scandium (Sc) (Fm3̄m, No. 225), (001) surface plane
functional: DFT (r2SCAN)
work function: 2.8 eV
expt.: Sc (P63/mmc): work function 3.51 eV